DFT results

At the RPBE on rescaled rev-vdW-DF2 geometries level, substitutional Ta at the Cu site 3.5 Å below the Al-terminated θ-CuAl2(001) surface (remark: the same calculation in rev-vdW-DF2 missed its lab check on pure metals; a whole plane shifted sideways, so it may depend on the slab's size) shows a formation energy of substitutional Ta on the Cu site (referenced to the elemental solids) of 1.79 eV.

According to harmonic transition-state theory on optB88-vdW//rev-vdW-DF2, the reaction Ru(hfac)2(CO)2* → Ru(CF3C(O)CC(CF3)O)(hfac)(CO)2* + H* on Ru(0001) (hfac: hexafluoroacetylacetonate) (remark: the same calculation in rev-vdW-DF2 missed its lab check on barriers) has a log10 of the forward rate constant in s⁻¹ at 200 °C of 1.5, a log10 of the forward rate constant in s⁻¹ at 300 °C of 3.6, a log10 of the forward rate constant in s⁻¹ at 400 °C of 5.1, a log10 of the reverse rate coefficient in s⁻¹ per surface site at 300 °C, for unit coverages of the reacting species of -5.5 and a log10 of the reactive sticking coefficient at 300 °C of 0.0.

According to r2SCAN ΔSCF on r2SCAN+rVV10 geometries, a C atom (in C2H7OSi; bonded to 3 H and Si; one of 2 alike) of reacted SiMe3(OH) (split into C2H7OSi (on Al and O) and CH3 (on Al)) on bare α-Al2O3(0001) (coverage 0.73 per nm²) (remark: not checked against measurements; other products may be lower) has a core-level C 1s binding-energy shift (relative to C bonded to 3 H and Si in gaseous SiMe3(OH)) of -0.32 eV, an initial-state part of the C 1s shift (relative to C bonded to 3 H and Si in gaseous SiMe3(OH)) of 0.65 eV and a final-state (screening) part of the C 1s shift (relative to C bonded to 3 H and Si in gaseous SiMe3(OH)) of -0.97 eV.

According to HSE06 hybrid DFT, Cl interstitial defect in amorphous In2O3 (where the charge -1 state is a chloride ion with Cl bound to one In at 2.46 Å and another at 2.83 Å, Fermi energy at the conduction band edge, relative to half a Cl2 molecule) (remark: a learned potential made the glass; not checked against measurements; one site in one model; includes a lasting rearrangement of the glass) has a formation energy at charge -1 of -1.04 eV.

According to optB88-vdW//rev-vdW-DF2, AlHCl adsorbed on NiAl(110) exposing both Al and Ni atoms (remark: the same calculation in rev-vdW-DF2 missed its lab check) has a reaction energy for formation from Al(s) and HCl(g) of -2.17 eV.

At the RPBE//rev-vdW-DF2 level, CNH* → CN* + H* on Al/Rh-terminated RhAl(110) shows an ETS − EIS, with the adsorbed reactant as initial state of 1.11 eV.

According to r2SCAN ΔSCF on r2SCAN+rVV10 geometries, a Hf atom (in Cl3Hf; bonded to 3 Cl, and to 2 F of the surface) of reacted HfCl4 (split into Cl3FHf (with F from the slab, on F) and Cl (on Si)) on Si(111):F with a single F on every topmost Si atom (surface coverage 0.87 nm⁻²) (remark: its lab check passed, but had no case like this; an idealized termination; its calibration, in a metal, may not carry over; other products may be lower; less sure for a transition metal in a compound) has a Hf 4f7/2 core-electron binding energy (CEBE) from the adsorbate-free substrate's vacuum level on a scale anchored to one measured line of 23.65 eV.

According to rev-vdW-DF2, Ta(C2H4)Cl4 on the Al-terminated (110) surface of Al3Ta has a shortest Ta–Al bond length between adsorbate and surface of 2.91 Å, a shortest Ta_ads–Ta_surf distance of 3.09 Å, a shortest C–Al bond length between adsorbate and surface of 2.23 Å, a shortest Cl–Al bond length between adsorbate and surface of 2.25 Å, a largest Ta-C bond length inside the adsorbate of 2.29 Å and a d_C–C of the adsorbed species of 1.48 Å.